HSE06 + SOC run on Cu2MgGeSe4 [I-42m], hole transport finished: S at carrier concentration 1e+18 cm⁻³ and T = 600 K = 626 uV/K, S at carrier concentration 1e+19 cm⁻³ and T = 600 K = 429 uV/K, S at carrier concentration 1e+20 cm⁻³ and T = 600 K = 243 uV/K, S at carrier concentration 1e+21 cm⁻³ and T = 600 K = 109 uV/K
r2SCAN + SOC run on LiTlHPO3 [C2], holes finished: S at carrier concentration 1e+18 cm⁻³ and T = 600 K = 797 uV/K, S at carrier concentration 1e+19 cm⁻³ and T = 600 K = 598 uV/K, S at carrier concentration 1e+20 cm⁻³ and T = 600 K = 400 uV/K, S at carrier concentration 1e+21 cm⁻³ and T = 600 K = 202 uV/K
r2SCAN + SOC run on Ag2SiSe3 [Cmc21], electrons finished: S at carrier concentration 1e+18 cm⁻³ and T = 600 K = -356 uV/K, S at carrier concentration 1e+19 cm⁻³ and T = 600 K = -173 uV/K, S at carrier concentration 1e+20 cm⁻³ and T = 600 K = -56 uV/K
HSE06 + SOC run on Na2CdSnS4 [I-4], electrons finished: S at carrier concentration 1e+18 cm⁻³ and T = 600 K = -437 uV/K, S at carrier concentration 1e+19 cm⁻³ and T = 600 K = -244 uV/K, S at carrier concentration 1e+20 cm⁻³ and T = 600 K = -89 uV/K